1. tetragonal silver orthosilicate (Ag4SiO4) in P4_2/n, #86: r²SCAN modulus of rigidity 12 GPa, Young's modulus 34 GPa
2. tetragonal Ti4NbCo5 in P4/mmm, #123: r²SCAN modulus of rigidity 85 GPa, Young's modulus 218 GPa
3. pentlandite nonacobalt octasulfide: r²SCAN modulus of rigidity 72 GPa, Young's modulus 180 GPa
4. trigonal Mg2ZnAs2 in P3m1, #156: r²SCAN modulus of rigidity 30 GPa, Young's modulus 78 GPa
5. orthorhombic La2GeP in Cmcm, #63: r²SCAN modulus of rigidity 40 GPa, Young's modulus 101 GPa
6. orthorhombic Sc4GeTe3 in Cmmm, #65: GGA-PBEsol modulus of rigidity 42 GPa, Young's modulus 105 GPa
7. triclinic Hf4ZrC4 in P-1, #2: r²SCAN modulus of rigidity 153 GPa, Young's modulus 366 GPa
8. monoclinic SrLaMgRuO6 in P2_1, #4: r²SCAN modulus of rigidity 79 GPa, Young's modulus 201 GPa
9. orthorhombic Ba2PdO3 in Immm, #71: r²SCAN+rVV10 modulus of rigidity 49 GPa, Young's modulus 126 GPa
10. tetragonal Lu2Cu2In in P4/mbm, #127: r²SCAN modulus of rigidity 42 GPa, Young's modulus 109 GPa
11. triclinic MgFeBr4 in P-1, #2: r²SCAN+U modulus of rigidity 8 GPa, Young's modulus 20 GPa
12. tetragonal TlLa4Se3 in I4/mmm, #139: GGA-PBEsol modulus of rigidity 34 GPa, Young's modulus 87 GPa
13. hexagonal ZrAuIn in P-62m, #189: r²SCAN modulus of rigidity 43 GPa, Young's modulus 115 GPa
14. monoclinic Pt5Te4 in P2_1/c, #14: r²SCAN modulus of rigidity 41 GPa, Young's modulus 110 GPa
15. triclinic ZnNi9O10 in P-1, #2: r²SCAN+U modulus of rigidity 104 GPa, Young's modulus 267 GPa
16. tetragonal lithium aluminium oxide (LiAlO2) in P4_12_12, #92: r²SCAN modulus of rigidity 55 GPa, Young's modulus 139 GPa